| Formula | Symmetry | System | lab value | Functional | Result |
|---|---|---|---|---|---|
| orthorhombic CrNpS3 | #62 | - | - | r2SCAN | average voltage vs. Li down to 0.05 V 0.91 V; capacity for lithium uptake on discharge to 0.05 V 417 mAh/g; ΔV/V (Li half-cell, discharged to 0.05 V) 79 % |
| monoclinic RbAlTi2O6 | #12 | - | - | r2SCAN+rVV10 | bulk modulus B 72 GPa |
| Mn2Mo3O8 | R3m | - | Mn2Mo3O8 (P63mc): density = 5.85 g/cm³ (X-ray lattice constants) | r2SCAN+U | D_calc 5.63 g cm⁻³; formation energy with respect to competing phases 158 meV per atom |
| tetragonal La2ThMnO | #123 | - | - | r2SCAN | net magnetization 0.00 Bohr magnetons per atom |
| tetragonal MnOF | #92 | transition: Curie | - | r2SCAN+U fit to orders, mean field | MFA Curie temperature from a fit to different magnetic orderings 182 K |
| monoclinic CrVF4 | #12 | transition: Néel | - | r2SCAN+rVV10 fit to orders | Curie-Weiss temperature from energy mapping 12 K; spin-wave bandwidth (total-energy mapping method) 9 meV; spin-wave velocity vsw from exchange constants fitted to different magnetic orders 1.2 km s⁻¹ |
| tetragonal MnNiH | #123 | - | - | r2SCAN | max. atomic moment 3.28 μB; magnetization 0.00 T; magnitude of the spin polarization at the Fermi level 0.0 %; energy by which FM order is favored over the best competing order -31.5 meV per magnetic atom |
| triclinic Li6Mn2O5 | #2 | - | - | r2SCAN | enthalpy of formation -1.91 eV atom⁻¹ |
| trigonal Rb3Er(PO4)2 | #164 | - | - | r2SCAN | enthalpy of formation -2.81 eV atom⁻¹ |
| Zr2FeH2 | I4/mmm | - | - | r2SCAN | net magnetization 0.00 Bohr magnetons per atom |
| cubic Cs2TlInF6 | #225 | - | - | HSE06 | enthalpy of formation -2.62 eV atom⁻¹ |
| trigonal CaLaIO6 | #163 | - | - | PBE | D_calc 4.90 g cm⁻³; formation energy with respect to competing phases -69 meV per atom; cohesive energy Ec 4.79 eV atom⁻¹ |